Formula	Case	Method	Remark	Result
InGaZnO₄ with an amorphous structure	Zn atom (bonded to 4 O; 3.68 Å from the defect) at interstitial H (charge -1; as a hydroxyl; nearest metals Ga at 2.6 Å, Ga at 2.7 Å, In at 2.9 Å, Ga at 3.0 Å and Ga at 3.4 Å)	r2SCAN meta-GGA	such values missed their lab check; a learned potential made the glass; metals trap two of the electrons, and in HSE06 such forms are almost never as stable as charge +1; includes a lasting rearrangement of the glass	⁶⁷Zn quadrupolar coupling constant C_Q -10.9 MHz; EFG asymmetry parameter η 0.81
amorphous ternary oxide containing gallium and zinc in a mole ratio of 1 to 5	Zn atom (bonded to 4 O; 3.81 Å from the defect) at an O vacancy holding one H (charge -1; as H on metal; the missing O was bonded to 4 Zn; nearest metals Zn at 1.6 Å, Zn at 1.7 Å, Zn at 1.7 Å, Zn at 2.2 Å and Zn at 3.5 Å)	HSE06 on r2SCAN geometries	such values missed their lab check; a learned potential made the glass; metals trap two of the electrons, and in HSE06 such forms are almost never as stable as charge +1	⁶⁷Zn quadrupolar coupling constant C_Q -34.5 MHz
amorphous ternary oxide containing gallium and zinc in a mole ratio of 5 to 1	Zn atom (bonded to 4 O; 3.53 Å from the defect) at an O vacancy holding two H (charge 0; as two H on metals; the missing O was bonded to 3 Ga; nearest metals Ga at 1.7 Å, Ga at 1.9 Å, Ga at 2.3 Å, Ga at 3.3 Å and Ga at 3.4 Å)	HSE06 on r2SCAN geometries	such values missed their lab check; a learned potential made the glass	⁶⁷Zn quadrupolar coupling constant C_Q 14.4 MHz
amorphous In-Zn oxide (In:Zn = 1:2)	Zn atom (with a share of the trapped electrons; neighbours O at 1.87, 2.04 and 2.07 Å; nearest metal Zn at 2.41 Å; 1.91 Å from the defect) at an O vacancy with one H 2.9 Å away (charge -1; as H on metal; the missing O was bonded to 1 In and 3 Zn; the metals nearest to the vacant site are Zn at 1.5 Å, Zn at 1.6 Å, Zn at 1.9 Å, In at 2.7 Å and In at 2.9 Å)	HSE06 on r2SCAN geometries	such values missed their lab check; a learned potential made the glass; metals trap two of the electrons, and in HSE06 such forms are almost never as stable as charge +1	⁶⁷Zn quadrupolar coupling constant C_Q -25.5 MHz; EFG asymmetry parameter η 0.62
amorphous ternary oxide containing indium and zinc in a mole ratio of 2 to 1	Zn atom (bonded to 5 O at 2.02 to 2.12 Å), defect-free, quenched sample 7	r2SCAN meta-GGA	such values missed their lab check; a learned potential made the glass	⁶⁷Zn quadrupolar coupling constant C_Q 18.4 MHz; EFG asymmetry parameter η 0.39
amorphous In-Ga-Zn-O (In:Ga:Zn = 2:3:1)	Zn atom (bonded to 3 O and 1 H; to 4 O without the defect; 1.68 Å from the defect) at an O vacancy holding one H (charge +1; as H on metal; the missing O was bonded to 1 In, 1 Ga and 2 Zn; nearest metals Zn at 1.9 Å, Zn at 2.0 Å, Ga at 2.1 Å, In at 2.4 Å and In at 3.3 Å)	HSE06 on r2SCAN geometries	such values missed their lab check; a learned potential made the glass	⁶⁷Zn quadrupolar coupling constant C_Q 16.6 MHz
amorphous In-Ga-Zn oxide (In:Ga:Zn = 3:1:1)	Zn atom (bonded to 4 O; 2.80 Å from the defect) at an O vacancy holding two H (charge +2; as one H on metal and a hydroxyl; the missing O was bonded to 2 In and 1 Ga; nearest metals Ga at 1.7 Å, In at 2.3 Å, In at 2.9 Å, In at 3.3 Å and Zn at 3.4 Å)	LAK on r2SCAN geometries	such values missed their lab check; a learned potential made the glass; includes a lasting rearrangement of the glass	⁶⁷Zn quadrupolar coupling constant C_Q 15.2 MHz
amorphous In-Ga-Zn-O (In:Ga:Zn = 5:1:3)	Zn atom (bonded to 4 O; 2.65 Å from the defect) at interstitial H (charge -1; as a hydroxyl; nearest metals Zn at 2.6 Å, In at 2.6 Å, Ga at 2.6 Å, Zn at 2.6 Å and Ga at 2.7 Å)	r2SCAN meta-GGA	such values missed their lab check; a learned potential made the glass; it may ionize in a larger cell; metals trap two of the electrons, and in HSE06 such forms are almost never as stable as charge +1; includes a lasting rearrangement of the glass	⁶⁷Zn quadrupolar coupling constant C_Q 24.2 MHz; EFG asymmetry parameter η 0.26
amorphous In-Ga-Zn-O (In:Ga:Zn = 1:1:4)	Zn atom (bonded to 4 O at 1.96 to 2.10 Å), defect-free, quenched sample 5	r2SCAN meta-GGA	such values missed their lab check; a learned potential made the glass	⁶⁷Zn quadrupolar coupling constant C_Q 23.0 MHz; EFG asymmetry parameter η 0.52
amorphous In-Ga-Zn-O (In:Ga:Zn = 1:3:6)	Zn atom (neighbours O at 1.95, 1.97 and 2.12 Å; H at 1.57 Å; nearest metal Zn at 2.79 Å; 1.57 Å from the defect) at interstitial H (charge -1; as H on metal; nearest metals Zn at 1.6 Å, Zn at 1.9 Å, Zn at 2.7 Å, Ga at 2.9 Å and Zn at 3.3 Å)	r2SCAN meta-GGA	such values missed their lab check; a learned potential made the glass; usually not the lowest form at this charge; includes a lasting rearrangement of the glass	⁶⁷Zn quadrupolar coupling constant C_Q 28.2 MHz; EFG asymmetry parameter η 0.68
amorphous ternary oxide containing gallium and zinc in a mole ratio of 1 to 1	Zn atom (bonded to 4 O; 3.37 Å from the defect) at an O vacancy (charge +2; the missing O was bonded to 2 Ga and 2 Zn; nearest metals Ga at 1.8 Å, Ga at 2.0 Å, Zn at 2.1 Å, Zn at 2.6 Å and Zn at 3.4 Å)	HSE06 on r2SCAN geometries	such values missed their lab check; a learned potential made the glass; the sign means little, as η is near 1	⁶⁷Zn quadrupolar coupling constant C_Q -21.0 MHz
amorphous In-Ga-Zn-O (In:Ga:Zn = 3:2:1)	Zn atom (bonded to 5 O; to 4 O without the defect; 3.77 Å from the defect) at interstitial H (charge -1; as a hydroxyl; nearest metals Ga at 2.3 Å, Zn at 2.6 Å, In at 2.7 Å, Ga at 2.7 Å and Ga at 3.0 Å)	r2SCAN meta-GGA	such values missed their lab check; a learned potential made the glass; it may ionize in a larger cell; metals trap two of the electrons, and in HSE06 such forms are almost never as stable as charge +1	⁶⁷Zn quadrupolar coupling constant C_Q -17.7 MHz; EFG asymmetry parameter η 0.53